Simulation summary

* InGaZnO4 quenched into the amorphous state at 3 K ps⁻¹, In atom (bonded to 6 O; 3.51 Å from the defect) at an O vacancy holding one H (charge -1; as H on metal; the missing O was bonded to 2 Ga and 2 Zn; nearest metals Zn at 1.3 Å, Zn at 1.6 Å, Ga at 2.3 Å, In at 2.8 Å and Ga at 3.2 Å): HSE06 on r²SCAN geometries (remark: such values missed their lab check, which had only other elements; a learned potential made the glass; it may ionize in a larger cell; metals trap two of the electrons, and in HSE06 such forms are almost never as stable as charge +1) nuclear quadrupole interaction constant C_Q(¹¹⁵In) -240 MHz
* amorphous indium zinc oxide with an atomic In:Zn ratio of 1:2, In atom (bonded to 5 O; to 6 O without the defect; 2.42 Å from the defect) at an O vacancy holding one H (charge +1; as H on metal; the missing O was bonded to 2 In and 2 Zn; nearest metals Zn at 2.0 Å, Zn at 2.1 Å, In at 2.1 Å, In at 2.4 Å and Zn at 3.4 Å): HSE06 on r²SCAN geometries (remark: such values missed their lab check, which had only other elements; a learned potential made the glass) nuclear quadrupole interaction constant C_Q(¹¹⁵In) -274 MHz
* amorphous phase of In-Ga-Zn-O with 4:1:1 cation stoichiometry, In atom (neighbours O at 2.10, 2.14, 2.18, 2.21 and 2.23 Å; H at 2.05 Å; nearest metal In at 3.21 Å; 2.05 Å from the defect) at an O vacancy holding two H (charge +2; as one H on metal and a hydroxyl; the missing O was bonded to 3 In and 1 Ga; nearest metals In at 2.2 Å, In at 2.2 Å, In at 2.3 Å, Ga at 2.4 Å and In at 3.1 Å): HSE06 on r²SCAN geometries (remark: such values missed their lab check, which had only other elements; a learned potential made the glass) nuclear quadrupole interaction constant C_Q(¹¹⁵In) -117 MHz, asymmetry η_Q of the quadrupole coupling tensor 0.76
* amorphous indium zinc oxide with an atomic In:Zn ratio of 1:1, In atom (bonded to 5 O; 3.95 Å from the defect) at interstitial H (charge -1; as a hydroxyl; nearest metals Zn at 2.5 Å, Zn at 2.6 Å, Zn at 2.7 Å, In at 2.8 Å and Zn at 3.0 Å): LAK on r²SCAN geometries (remark: such values missed their lab check, which had only other elements; a learned potential made the glass; it may ionize in a larger cell; metals trap two of the electrons, and in HSE06 such forms are almost never as stable as charge +1; includes a lasting rearrangement of the glass) nuclear quadrupole interaction constant C_Q(¹¹⁵In) -200 MHz
* amorphous In-Ga-Zn oxide (In:Ga:Zn = 1:1:4), In atom (bonded to 6 O at 2.12 to 2.51 Å), defect-free, quenched sample 2: HSE06 on r²SCAN geometries (remark: such values missed their lab check, which had only other elements; a learned potential made the glass) nuclear quadrupole interaction constant C_Q(¹¹⁵In) 269 MHz
* amorphous phase of In-Ga-Zn-O with 10:1:1 cation stoichiometry, In atom (bonded to 6 O; 2.68 Å from the defect) at interstitial H (charge +1; as a hydroxyl; nearest metals Zn at 2.4 Å, In at 2.6 Å, Ga at 2.6 Å, In at 2.7 Å and In at 2.8 Å): r2SCAN (remark: such values missed their lab check, which had only other elements; a learned potential made the glass) nuclear quadrupole interaction constant C_Q(¹¹⁵In) 158 MHz, asymmetry η_Q of the quadrupole coupling tensor 0.71
* amorphous phase of In-Ga-Zn-O with 2:2:1 cation stoichiometry, In atom (bonded to 5 O and 1 H; to 5 O without the defect; 1.90 Å from the defect) at interstitial H (charge -1; as H on metal; nearest metals In at 1.8 Å, In at 1.9 Å, Ga at 2.7 Å, Ga at 3.2 Å and In at 3.4 Å): LAK on r²SCAN geometries (remark: such values missed their lab check, which had only other elements; a learned potential made the glass; usually not the lowest form at this charge) nuclear quadrupole interaction constant C_Q(¹¹⁵In) 192 MHz
* amorphous phase of In-Ga-Zn-O with 1:3:2 cation stoichiometry, In atom (bonded to 6 O at 2.07 to 2.41 Å), no defects, quench #2: r²SCAN with semicore states (remark: such values missed their lab check, which had only other elements; a learned potential made the glass) nuclear quadrupole interaction constant C_Q(¹¹⁵In) -254 MHz